{"formula": "BaSrTi2O6", "sg": "Pmm2", "case": "1 + 1 superlattice", "xc": "PBEsol", "average distance from Sr to its 12 nearest neighbors [Å]": 2.775}